DFT results

DD-PBE0 on HSE06 geometries run on orthorhombic HfO2 in No. 29, Ta substitutional on Hf next to a Sc substitutional on Hf, defect charge +1, electron spin 1/2, point symmetry ~C1 (remark: the electron may be partly the host's own) finished: sum of Hf atomic spin populations = -0.03 electrons, sum of O atomic spin populations = 1.04 electrons, sum of Sc atomic spin populations = -0.01 electrons, sum of Ta atomic spin populations = 0.00 electrons
r2SCAN on HSE06 geometries run on hafnon (HfSiO4), La substitutional on Hf, defect charge 0, electron spin 1/2, point symmetry ~C1 (remark: the defect's images may have set the spin's place) finished: sum of Hf atomic spin populations = -0.02 electrons, sum of La atomic spin populations = 0.01 electrons, sum of O atomic spin populations = 1.03 electrons, sum of Si atomic spin populations = -0.01 electrons
DFT-HSE06 run on alpha-quartz SiO2 in No. 154, S substitutional on O next to a Hf substitutional on Si, defect charge +3, electron spin 1/2, point symmetry ~C1 finished: sum of Hf atomic spin populations = 0.00 electrons, sum of O atomic spin populations = 0.27 electrons, sum of S atomic spin populations = 0.72 electrons, sum of Si atomic spin populations = 0.00 electrons
DD-PBE0 on HSE06 geometries run on ordered Hf0.5Zr0.5O2 in No. 7, missing O atom next to a W substitutional on Hf, ferroelectric orthorhombic phase with alternating (001) planes of Hf and Zr, q = +3, S = 1/2, at the O site neighboring 2 Hf and 2 Zr at 2.19 Å on average, near-C1 symmetry finished: sum of Hf atomic spin populations = 0.01 electrons, sum of O atomic spin populations = 0.23 electrons, sum of W atomic spin populations = 0.72 electrons, sum of Zr atomic spin populations = 0.04 electrons